{"formula": "Sr3As4", "sg": "Fdd2", "case": "temperature: 300", "xc": "PET-OMAD, anharmonic (SCPH), static frequency at 300 K, on a structure that the potential relaxed and DFT didn't", "static frequency of the lowest Γ-point optical phonon at 300 K from SCPH with a machine-learned potential [cm-1]": 53}
{"formula": "GaIn15Zn4O4N16", "sg": "P1", "case": "(1-10)-oriented surface", "xc": "r²SCAN+rVV10", "E_surf [J m⁻²]": 1.48}
{"formula": "Hf7Cd2O16", "sg": "R-3", "xc": "r2SCAN", "magnetic moment [μB/atom]": 0.00}
{"formula": "Ti16O31", "sg": "Cm", "xc": "r²SCAN+U", "bulk modulus [GPa]": 190}
{"formula": "PtNi6O8", "sg": "Fm-3m", "xc": "r²SCAN+U", "site magnetic moment (max.) [μ_B]": 1.67, "magnetisation μ_0M [T]": 0.00, "energy advantage of parallel spin alignment over the best alternative arrangement [meV per magnetic atom]": -97}
{"formula": "Pb2AsS", "sg": "R-3m", "xc": "r²SCAN+rVV10", "shear modulus [GPa]": 14, "Young's modulus [GPa]": 38}
{"formula": "bismuth pyrotitanate (Bi2Ti2O7)", "sg": "Ima2", "xc": "r²SCAN+U", "magnetic moment [μB/atom]": 0.00}
{"formula": "beryllium telluride (BeTe)", "sg": "F-43m", "observed": "band gap = 2.8 eV", "xc": "G0W0 with the Wannier-Mott model (from r²SCAN)", "remark": "estimated for the indirect exciton, with the direct one at 5.02 eV, and with the binding by the Wannier-Mott model", "theoretical G0W0+BSE optical gap [eV]": 3.21}
{"formula": "AuMn3CsTe4", "sg": "Ima2", "case": "temperature: 300, mass of: Au, mass: 107.9", "xc": "Boltzmann equation in r²SCAN+rVV10, with Au's mass set to 107.9", "mean relative phonon linewidth at 300 K (BTE, r2SCAN, one element's mass changed) [%]": 15.46}
{"formula": "ZnOs2Ti", "sg": "Fm-3m", "xc": "r2SCAN", "magnetic moment [μB/atom]": 0.00}
{"formula": "NbSr3O5", "sg": "P4/mmm", "case": "(110)-oriented surface", "xc": "r²SCAN+rVV10", "E_surf [J m⁻²]": 0.95}
{"formula": "ZnSrBaGe", "sg": "F-43m", "xc": "r2SCAN", "ΔH_f [eV/atom]": -0.43}